TiAg2Cu3Al4 [Cm], (010) surface, 6.2 Å film
functional: WC
near-Fermi-level density of states (DOS, window half-width ≈ 0.2 eV): 0.472 states/eV per atom

Hf3ZrO [P1], neutral missing zirconium atom (13-fold site), periodic cell with 30 atoms
functional: HSE06 hybrid DFT
near-Fermi-level density of states (DOS, window half-width ≈ 0.4 eV): 0.473 states/eV per atom

Sr2CuO2Br (11-20) surface [R-3m], 8.0 Å thick layer
functional: SG4
ionization potential (IP): 3.13 eV

Mo3RuFe8 [P3m1], neutral missing iron atom (site 4 of 4), periodic cell with 36 atoms
functional: r2SCAN meta-GGA
remark: doubtful
near-Fermi-level density of states (DOS, window half-width ≈ 0.4 eV): 1.030 states/eV per atom
spin polarization P close to the Fermi level: -10.95 %
net spin magnetic moment per cell: 51.01 Bohr magnetons
maximum atom-resolved spin moment: 2.491 Bohr magnetons

Ti6CSb2 (111) surface [Fm-3m], 14.3 Å thick layer
functional: r2SCAN+D3(BJ)+SOC
calculated band gap: 0.00 eV

Pt3Au2 [P-3m1], silver on the gold site, 1 in every 14 substituted
functional: HSE06 hybrid DFT
near-Fermi-level density of states (DOS, window half-width ≈ 0.4 eV): 0.644 states/eV per atom

RbSnCl3 (001) surface [P21/m], 7.8 Å thick layer
functional: OFR2
CBM depth below vacuum: 1.67 eV

Co [Fm-3m], Pb substituting for Co, 1 in 27
functional: MS-B86bl
remark: doubtful
net spin magnetic moment per cell: 45.33 Bohr magnetons

ordered Mg0.2Cd0.8S0.6Te0.4 (100) surface [I-4m2], 6.5 Å thick layer
functional: HSE06 hybrid DFT
mean nearest-neighbour (NN) spacing: 2.577 Å
film thickness (nucleus to nucleus): 5.070 Å
closest atom–atom distance: 2.488 Å

Nb5Si3 [Fmmm], vanadium on the silicon site (10-fold site), 1 in every 12 substituted
functional: HSE06 hybrid DFT
substitution energy: 3.16 eV

Sn3AsTe2 (110) surface [I4/mmm], 9.1 Å thick layer
functional: DFT-LDA
E_surf: 0.35 J m-2

ordered Cd0.25Mg0.125Zn0.625Te [Cm]
functional: r2SCAN meta-GGA
volume: 30.8 A^3/atom